Simulation summary

a mean-field microkinetic model on optB88-vdW//rev-vdW-DF2 (worse than guessing on published processes) predicts that thermal (non-plasma) ALD of MoSi2 on the Mo/Si-terminated tetragonal MoSi2(110) surface, MoCl5 first, then SiH4 (doses: 10 Pa for 2 s then 100 Pa for 10 s, with 5 s purges) (remark: this model missed its lab check; some by-products' volatility is assumed; self-limited growth; the amount may depend on the film's assumed reach) has a net Mo gain per ALD cycle at a substrate temperature of 300 °C of 0.54 atoms/nm², a net Si gain per ALD cycle at a substrate temperature of 300 °C of 1.1 atoms/nm², a net Mo gain per ALD cycle at a substrate temperature of 400 °C of 5.7 atoms/nm² and a net Si gain per ALD cycle at a substrate temperature of 400 °C of 12 atoms/nm².
a mean-field microkinetic model on RPBE//rev-vdW-DF2 (worse than guessing on published processes) gives thermal Mo ALD on Mo(111) with molybdocene dihydride pulsed first and H2 second (doses: 10 Pa for 2 s then 100 Pa for 10 s, with 5 s purges) (remark: this model missed its lab check; the precursor already loosens a ligand as it lands; the model has no sink for the precursor's carbon, so any that stays limits growth; no growth of Mo, with solid Mo2C favoured; that may be false, as this functional puts deposition too far uphill) a net Mo gain per ALD cycle at a substrate temperature of 300 °C of 0.00 atoms/nm² and a net Mo gain per ALD cycle at a substrate temperature of 400 °C of 0.00 atoms/nm².